Calculated properties

| Crystal | Case | Functional | Remark | Result |
|---|---|---|---|---|
| free-standing (110) slab of tetragonal (P42/nmc) HfO<sub>2</sub> with 6 cation layers | indexed on a 3.6 × 3.6 × 5.2 Å cell, with 3 H2O taken up on each face per 26 Å² cell | PBEsol on r²SCAN+rVV10 geometries | not checked against measurements | energy above the monoclinic bulk (space group P21/c), with H<sub>2</sub>O referenced to the free molecule at 0 K -50.4 meV per cation; ΔE<sub>bulk</sub> of the parent phase relative to the m-phase (P21/c) 134.8 meV per cation |
| free-standing (001) slab of tetragonal (P42/nmc) ZrO<sub>2</sub> with 8 cation layers | indexed on a 3.6 × 3.6 × 5.2 Å cell, with 2 H2O taken up on each face per 26 Å² cell | r²SCAN+rVV10 | not checked against measurements; it may have no barrier to the lower form; only metastable | energy above the monoclinic bulk (space group P21/c), with H<sub>2</sub>O referenced to the free molecule at 0 K 101.1 meV per cation; energy relative to the most stable structure found for this film 87 meV per cation |
| free-standing (110) slab of tetragonal (P42/nmc) Hf<sub>0.5</sub>Zr<sub>0.5</sub>O<sub>2</sub> with 6 cation layers | indexed on a 3.6 × 3.6 × 5.2 Å cell, Hf and Zr in alternate planes, with 4 H2O taken up on each face per 26 Å² cell | one-shot HSE06 on r²SCAN+rVV10 orbitals and geometries | not checked against measurements | energy above the monoclinic bulk (space group P21/c), with H<sub>2</sub>O referenced to the free molecule at 0 K -86.5 meV per cation; ΔE<sub>bulk</sub> of the parent phase relative to the m-phase (P21/c) 125.9 meV per cation |